1. SnCa$_{3}$Se$_{4}$ (space group Pmmm): GGA-PBEsol mean atomic volume 25.8 A^3/atom
2. MnMg$_{4}$O$_{5}$ (space group R$\bar{3}$m), -0.8% uniaxial deformation along [0001]: MACE-MPA-0 (machine-learned potential) mean atomic volume 10.1 A^3/atom